Computed values

When a Ga vacancy near the SiO₂ interface on both polar faces of Al₀.₂₅Ga₀.₇₅N (site 5.8 Å inside Al₀.₂₅Ga₀.₇₅N from interface 1, where the metal face (0001) of Al₀.₂₅Ga₀.₇₅N meets SiO₂, with 4 N nearest neighbours) is calculated with HISS (remark: one site in one model; the defect moves or rebonds away from this site; not converged with the cell's size; an unsure charge correction; the same calculation in HSE06 missed its lab check), the effective correlation energy U (charge +3) is 0.28 eV.
When V_Si near the SiO₂/4H-SiC(11̄00) interface (4H-SiC, 0.2 Å in from interface 2, bonding 3 C + 1 O) is calculated with DFT-HSE06 (remark: one site in one model; this method missed its lab check), the effective correlation energy U (charge -3) is 0.55 eV.
We ran DFT-HSE06 on interstitial H near the interface of amorphous Y2O3 on amorphous SiO2 (1.3 Å into the amorphous SiO2 from interface 1, bonded to 1 O at charge +1, bonded to 1 Si at charge -1) (remark: one site in one model; includes a wider rearrangement of the stack; not converged with the cell's size; this method missed its lab check) and found that its effective correlation energy U (charge 0) is -4.80 eV.
We ran HISS on interstitial O near the interface of amorphous SiO2 on amorphous InGaZnO4 (model 2) (0.4 Å into the amorphous SiO2 from interface 2, bonded to 2 O at charge +2, bonded to 1 Si + 2 Zn at charge -2) (remark: one site in one model; includes a wider rearrangement of the stack; the same calculation in HSE06 missed its lab check) and found that its effective correlation energy U (charge 0) is 0.21 eV.
When In_Hf near the a-HfO₂/a-InGaZn₄O₇ interface (6-coordinated site (all O) in amorphous HfO₂, 1.1 Å away from interface 2) is calculated with DFT-r2SCAN (remark: one site in one model; involves a charge at which the stack's own anions bond to each other; not converged with the cell's size; the same calculation in HSE06 missed its lab check), the effective correlation energy U (charge 0) is -0.08 eV.
When an O vacancy near the interface of SiO2 on Si3N4 (model 2) (2-coordinated site (all Si) in amorphous SiO₂, 5.4 Å away from interface 1) is calculated with TASK (remark: one site in one model; the carrier is trapped on other atoms nearby; its rebonding leaves an atom further out short of a bond; the same calculation in HSE06 missed its lab check), the effective correlation energy U (charge +1) is -1.28 eV.
When nitrogen vacancy near the Si₃N₄/Si(111) interface (3-coordinated site (all Si) in amorphous Si₃N₄, 3.2 Å away from interface 1) is calculated with DFT-r2SCAN (remark: one site in one model; the same calculation in HSE06 missed its lab check), the effective correlation energy U (charge 0) is 0.62 eV.
We ran TASK on an H interstitial near where Al₂O₃ meets the (110) face of In₀.₅Ga₀.₅As (0.1 Å into the In0.5Ga0.5As from interface 2, the lower (110) face of In0.5Ga0.5As against Al2O3, bonded to 1 As at charge +1, bonded to 1 Ga at charge -1) (remark: one site in one model; its depth differs with its charge; the same calculation in HSE06 missed its lab check) and found that its effective correlation energy U (charge 0) is -1.19 eV.
When an O vacancy near the interface of orthorhombic HfO2(100) on amorphous SiO2 (4.4 Å into the amorphous SiO2 from interface 1, at a site bonded to 2 Si) is calculated with TASK (remark: one site in one model; not converged with the cell's size; the same calculation in HSE06 missed its lab check), the effective correlation energy U (charge +1) is 0.02 eV.
When substitutional N on the O site in amorphous In-Ga-O (In:Ga = 1:5) (3-fold O site, pre-defect bonds to Ga of 1.84/1.91/1.95 Å) is calculated with DFT-r2SCAN (remark: a learned potential made the glass; not checked against measurements, and a related check on crystals missed; a single hole may be bound too weakly; one site in one model), the effective correlation energy U is 0.35 eV.
We ran DFT-HSE06 on substitutional N on the O site in amorphous Ga-Zn-O (Ga:Zn = 1:2) (mean value from 3 sites with 4 Zn surrounding the replaced O) (remark: a learned potential made the glass; not checked against measurements, and a related check on crystals missed; a single hole may be bound too weakly) and found that its effective correlation energy U is 0.67 eV.
We ran DFT-HSE06 on Zr_Al near the a-ZrO₂/a-Al₂O₃ interface (5-coordinated site (all O) in amorphous Al₂O₃, 0.8 Å away from interface 1) (remark: one site in one model; includes a wider rearrangement of the stack; not converged with the cell's size; this method missed its lab check) and found that its effective correlation energy U (charge 0) is 0.13 eV.